Computed values

At the RPBE//rev-vdW-DF2 level, the reaction Al(EtCp)(CH3)2* → Al(EtCp)(CH3)* + CH3* on Al-terminated RuAl(100) (remark: this method puts whole depositions too far uphill) shows a reaction energy (each species adsorbed separately) of 0.12 eV.
According to optB88-vdW//rev-vdW-DF2, Ta(NH₂)(HI)I₃* → Ta(NH₂)I₃* + HI* on the N-terminated ε-TaN(101̄1) surface (remark: this method puts whole depositions too far uphill) has a reaction energy (each species adsorbed separately) of -1.15 eV.
According to rev-vdW-DF2, the decomposition step of surface-bound cyclic CH(O)CH₂CHCHCHCH to cyclic CCHCH₂CH(O)CHCH plus adsorbed H on Ru(101̄5) (remark: not checked against measurements) has a reaction energy (each species adsorbed separately) of 0.12 eV.
According to r2SCAN+rVV10//rev-vdW-DF2, CH₃CC_ads → CH₂CC_ads + H_ads on silicon-terminated TaSi₂(101̄2) (remark: not checked against measurements) has a reaction energy (each species adsorbed separately) of 0.44 eV.
At the optB88-vdW//r2SCAN+rVV10 level, the reaction [CHO2]* + Ru(EtCp)2 → EtCp* + [CHO2]Ru(EtCp) (Ru(EtCp)2 = bis(ethylcyclopentadienyl)ruthenium) at a full inhibitor layer of HCOOH (bound by HCOOH + OH* → CHO2* + H2O; 1.4 per nm²) on methylated amorphous SiO2 (a model of SiOCH), with 2.8 Si-CH3 and 1.4 OH per nm² (1.45 nm² cell) (remark: not checked against measurements; one patch of a glass that a learned potential made; the slab may have a lower form) shows a reaction energy (from the separated reactants to the adsorbed products) of 1.35 eV and a reaction energy (from the separated reactants to the separated products) of 2.39 eV.
At the r2SCAN+rVV10//rev-vdW-DF2 level, Al(CH₃)₃I* → Al(CH₃)₃* + I* on Mo(110) (remark: this method puts whole depositions too far uphill; an adsorbate has partly split; a pose with a barely broken bond is lower) shows a reaction energy (each species adsorbed separately) of -1.36 eV.
At the RPBE//rev-vdW-DF2 level, BOC(CH₃)(CHC(CH₃)(O))(a) fragmentation to acac(a) + B(a) on (111)-oriented copper (acac: acetylacetonate) (remark: not checked against measurements) shows a reaction energy (each species adsorbed separately) of 2.07 eV.
At the rev-vdW-DF2 level, the H-loss step CH₂OH* → CHOH* + H* on the ScSi(010) slab (Sc/Si-terminated, bulk cell edges c < a < b) (remark: not checked against measurements) shows a reaction energy (each species adsorbed separately) of 0.68 eV.
At the r2SCAN+rVV10//rev-vdW-DF2 level, the Co(CH₂CHCH₂)(CO)₃* fragmentation step giving Co(CH₂CHCH₂)(CO)₂* + CO* on a CoSi(100) slab with an Co/Si mixed termination (remark: this method puts whole depositions too far uphill; the energy of spin polarization is rev-vdW-DF2's; the slab's lower magnetic state isn't used) shows a reaction energy (each species adsorbed separately) of -1.96 eV.
At the RPBE//rev-vdW-DF2 level, the surface reaction CHC_ads → C2_ads + H_ads on CoSi₂(110), Co/Si termination (remark: not checked against measurements) shows a reaction energy (each species adsorbed separately) of 0.49 eV.
According to rev-vdW-DF2 on r2SCAN+rVV10 geometries, the reaction Si-O + NH3 → Si-NH2 + H-O of one molecule with one Si-O bond in Si₂₈B₆P₄O₇₅ glass (a borophosphosilicate with Si, B and P in the atomic proportions 14:3:2) (attack at the Si of one SiO4 unit, 1.61 Å bond taken as typical, leaving O shared by 2 Si with a bridging angle of 139°) (remark: the same calculation in r2SCAN+rVV10 missed its lab check on reaction energies; the glass is a bond-switching model; other bonds change too) has a reaction energy (from the free gas and the empty glass, negative if favourable) of 0.62 eV.
At the HSE06-D3(BJ)//r2SCAN+rVV10 with a CCSD(T) cluster correction level, the reaction Br* + H* → HBr(g) (recombinative desorption) at two bonded surface atoms (Si-Br and Ge-H) on H-covered Si(110) surface, apart from the reacting sites (A = 1.25 nm² per surface cell) (remark: not checked against measurements) shows a reaction energy (to the separated products) of 2.78 eV, a reaction energy (to the adsorbed products, before desorption) of 2.46 eV and a desorption energy of the gaseous product of 0.32 eV.
At the optB88-vdW//r2SCAN+rVV10 level, the reaction O-H* + MoOF4 → O-MoOF3* + HF on native oxide of molybdenum, modeled as amorphous MoO₃ with 4.1 OH per nm² (A = 1.46 nm² per cell) (remark: not checked against measurements; one patch of a glass that a learned potential made; other bonds change too; the product isn't quite the equation's) shows a reaction energy (from the separated reactants to the separated products) of 0.11 eV.
According to RPBE//rev-vdW-DF2, MoO₂Cl₂_ads → MoOCl₂_ads + O_ads on silicon-terminated Mo₅Si₃(110) (remark: this method puts whole depositions too far uphill) has a reaction energy (each species adsorbed separately) of -1.00 eV.
According to rev-vdW-DF2, the dissociation of Mo((CH₃)₃CNH)(NH)* into Mo(NH)* and (CH₃)₃CNH* on Mo/N-terminated β-Mo₂N(001) (remark: this method puts whole depositions too far uphill; the program warned about an electronic state) has a reaction energy (each species adsorbed separately) of 1.02 eV.
At the optB88-vdW//rev-vdW-DF2 level, surface decomposition of CH₃CCHCCH₂* to CH₂CCHCCH₂* + H* on the Al termination of θ-CuAl₂(001) (remark: not checked against measurements) shows a reaction energy (each species adsorbed separately) of 0.55 eV.
At the ωB97M-V//r2SCAN+rVV10 level, the reaction Si-H* + Hf(MeCp)2Me2 → Si-Me* + HfH(MeCp)2Me (Hf(MeCp)2Me2 = dimethylbis(methylcyclopentadienyl)hafnium) on H-terminated Si(100)-(2×1), one H per surface dimer atom (A = 1.18 nm² per cell) (remark: not checked against measurements) shows a reaction energy (from the separated reactants to the adsorbed products) of -0.82 eV, a reaction energy (from the separated reactants to the separated products) of -0.19 eV and a desorption energy of the gaseous product of 0.63 eV.
According to RPBE//rev-vdW-DF2, the reaction Ti(N(CH3)2)3(NH2)(Cp)* → Ti(N(CH3)2)3Cp(NH)* + H* on N/Ti-terminated TiN(100) (remark: this method puts whole depositions too far uphill) has a reaction energy (each species adsorbed separately) of 0.57 eV.
At the RPBE//rev-vdW-DF2 level, the elementary step SiH₂OCH(CH₂N(CH₃)₂)(CH₃)* → dmap* + SiH₂* on NiSi(111) with Ni/Si termination (dmap: 1-dimethylamino-2-propoxide) (remark: not checked against measurements) shows a reaction energy (each species adsorbed separately) of -0.74 eV.
According to r2SCAN+rVV10//rev-vdW-DF2, the reaction Ni(tmeda)Cl2* → Ni(CH3N(CH3)CH2CHN(CH3)CH3)Cl2* + H* on Si-terminated NiSi2(111) (tmeda: tetramethylethylenediamine) (remark: this method puts whole depositions too far uphill; may be bound too weakly, as this method favours another spin) has a reaction energy (each species adsorbed separately) of 0.55 eV.
At the rev-vdW-DF2//r2SCAN+rVV10 level, the reaction Ru(chd)(CO)3 → Ru(chd)(CO)2* + CO (Ru(chd)(CO)3 = tricarbonyl(1,3-cyclohexadiene)ruthenium) on amorphous Ta2O5 with 4.7 OH per nm² (1.27 nm² cell) (remark: not checked against measurements; one patch of a glass that a learned potential made; the slab has a lower form) shows a reaction energy (from the separated reactants to the adsorbed products) of 0.42 eV, a reaction energy (from the separated reactants to the separated products) of 0.56 eV and a desorption energy of the gaseous product of 0.14 eV.
At the r2SCAN+rVV10//rev-vdW-DF2 level, the reaction CHC* → CH* + C* on Si-terminated tetragonal WSi2(112) (remark: not checked against measurements; the surface itself rearranges) shows a reaction energy (each species adsorbed separately) of 0.52 eV.
At the optB88-vdW//rev-vdW-DF2 level, the reaction SiHOH* → SiOH* + H* on Mo/Si-terminated tetragonal MoSi2(110) (remark: not checked against measurements) shows a reaction energy (each species adsorbed separately) of 0.14 eV.
At the RPBE//rev-vdW-DF2 level, NH* + O* → OH* + N* on the mixed aluminum–scandium-terminated (111) surface of Al₃Sc (remark: not checked against measurements) shows a reaction energy (each species adsorbed separately) of 1.53 eV.
According to optB88-vdW//r2SCAN+rVV10, the reaction O-H* + MoCl5 → O-MoCl4* + HCl at a full inhibitor layer of ethanol (bound by EtOH + OH* → C2H5O* + H2O; 4.1 per nm²), less one molecule per cell, on OH-terminated amorphous TiO₂ (4.1 OH nm⁻²) (A = 1.46 nm² per cell) (remark: not checked against measurements; one patch of a glass that a learned potential made; other bonds change too) has a reaction energy (from the separated reactants to the separated products) of -0.08 eV.
According to PBE0-D3(BJ) on r2SCAN+rVV10 geometries, the reaction Si-OH + NH3 → Si-NH2 + H2O of one molecule with one Si-OH bond in a-SiO₂ with OH:Si = 1:6 (Si₃₆O₇₅H₆ cell) (attack on the Si of one SiO4 unit, at a 1.62 Å bond selected for a low-lying product, leaving O attached to 1 H and 1 Si at an angle of 114°) (remark: the same calculation in r2SCAN+rVV10 missed its lab check on reaction energies; the glass is a bond-switching model) has a reaction energy (from the free gas and the empty glass, with the by-product removed to the gas, negative if favourable) of 0.32 eV.
At the r2SCAN+rVV10 level, the reaction Si-F + HBr → Si-Br + HF of one molecule with one Si-F bond in amorphous Si₃₆F₈O₆₈ representing fluorosilicate glass (SiOF) with 7 at.% F (lowest among the bonds of this kind examined) (remark: this method missed its lab check on reaction energies; the glass is a bond-switching model) shows a reaction energy (from the free gas and the empty glass, with the by-product removed to the gas, negative if favourable) of 0.49 eV.
According to r2SCAN+rVV10//rev-vdW-DF2, H elimination from adsorbed cyclo[CH₂CH₂CH₂CH₂CH₂] to adsorbed cyclo[CH₂CH₂CH₂CH₂CH] plus adsorbed H on the Si-terminated Mo₃Si(110) surface (remark: not checked against measurements) has a reaction energy (each species adsorbed separately) of 0.10 eV.
According to RPBE//rev-vdW-DF2, the reaction CHCHC(CHC)CHCH* + O* → CHCHC(CHC)CHC* + OH* on the Co(0001) surface (remark: not checked against measurements) has a reaction energy (each species adsorbed separately) of 0.29 eV.
At the rev-vdW-DF2//r2SCAN+rVV10 level, the reaction O-H* + Ru(EtCp)2 → O-Ru(EtCp)* + EtCpH (Ru(EtCp)2 = bis(ethylcyclopentadienyl)ruthenium) at a full inhibitor layer of acetylacetone (enol) (bound by Hacac + OH* → C5H7O2* + H2O; 2.8 per nm²), less one molecule per cell, on OH-terminated wz-CoO(0001), 5.7 bridge-bonded OH per nm², a model for cobalt's native oxide (A = 1.40 nm² per cell) (remark: not checked against measurements; its electronic state is in doubt; other bonds change too; this method nearly closes the oxide's gap) shows a reaction energy (from the separated reactants to the separated products) of 2.06 eV.
According to optB88-vdW//rev-vdW-DF2, AlHF₂* → AlHF* + F* on W(110) (remark: this method puts whole depositions too far uphill) has a reaction energy (each species adsorbed separately) of 0.39 eV.
According to optB88-vdW//rev-vdW-DF2, RuCl₃* dissociation to RuCl₂* + Cl* over the Ru/Si-terminated CsCl-type RuSi(110) slab (remark: this method puts whole depositions too far uphill) has a reaction energy (each species adsorbed separately) of -0.13 eV.